DFT results

At the r2SCAN+rVV10 level, PtSCl2 [P-1] shows a crystal density of 5.454 g/cm^3, a nearest-neighbor distance averaged over all atoms of 2.196 Å, a unit cell dimension b of 6.514 Å, a lattice constant c of 7.491 Å and an avg. distance from S to its 4 NNs of 2.388 Å. At the DFT-r2SCAN level, Rh2PdPtO4 [P2/m] shows a crystal density of 9.880 g/cm^3, a nearest-neighbor distance averaged over all atoms of 2.006 Å, an avg. distance from Pd to its 2 NNs of 2.003 Å and an avg. distance from Pt to its 2 NNs of 1.995 Å. According to DFT-HSE06, AgCdHgAlTe4 [I-4] has a crystal density of 6.023 g/cm^3, a nearest-neighbor distance averaged over all atoms of 2.707 Å, a lattice constant a of 6.471 Å, a lattice constant c of 12.62 Å, an avg. distance from Hg to its 4 NNs of 2.839 Å and an avg. distance from Cd to its 4 NNs of 2.837 Å. According to DFT-r2SCAN, Ta2WSn [Ama2] has a crystal density of 15.45 g/cm^3, a nearest-neighbor distance averaged over all atoms of 2.684 Å, a lattice constant a of 5.234 Å, a unit cell dimension b of 7.392 Å, a lattice constant c of 7.385 Å and an avg. distance from W to its 14 NNs of 3.038 Å. At the DFT-r2SCAN level, InGa2Al3Sb2P4 [P1] shows a crystal density of 4.080 g/cm^3, a nearest-neighbor distance averaged over all atoms of 2.427 Å, a lattice constant a of 7.012 Å, a unit cell dimension b of 7.031 Å, a lattice constant c of 7.804 Å and an avg. distance from Sb to its 4 NNs of 2.645 Å. At the DFT-r2SCAN level, AlIn2GaAs4 [P-42m] shows a crystal density of 5.093 g/cm^3, a nearest-neighbor distance averaged over all atoms of 2.515 Å, a lattice constant a of 5.875 Å, a lattice constant c of 5.912 Å, an avg. distance from Ga to its 4 NNs of 2.484 Å and an avg. distance from In to its 4 NNs of 2.622 Å. At the DFT-r2SCAN level, Ba3Sr3Ge2O2 [R-3m] shows a crystal density of 4.991 g/cm^3, a nearest-neighbor distance averaged over all atoms of 2.806 Å, a lattice constant a of 7.359 Å, a lattice constant c of 18.14 Å and an avg. distance from Ge to its 12 NNs of 3.687 Å. At the DFT-PBEsol level, Cu4Zn2SnGeSe8 [C2] shows a crystal density of 5.675 g/cm^3, a nearest-neighbor distance averaged over all atoms of 2.404 Å, a lattice constant a of 7.946 Å, a unit cell dimension b of 11.19 Å, a lattice constant c of 7.949 Å and a β angle of the conventional unit cell of 90.01 °.